Calculated properties

r²SCAN ΔSCF on r²SCAN+rVV10 geometries run on pristine copper (111) substrate, surface Cu atom (bonded to H and 9 Cu, and to Si of the adsorbate; level with the adsorbate-free surface's top heavy atom; one of 2 alike) beside intact adsorbed SiH2(NEt2)2, coverage 0.67 per nm² (remark: its lab check passed, but had no case like this) finished: core-level Cu 2p3/2 binding energy (from the Fermi level, calibrated to one measured line) = 933.27 eV, core-level Cu 2p3/2 binding-energy shift (relative to the substrate's own line) = 0.46 eV, initial-state part of the Cu 2p3/2 shift (relative to the substrate's own line) = 0.62 eV, final-state (screening) part of the Cu 2p3/2 shift (relative to the substrate's own line) = -0.16 eV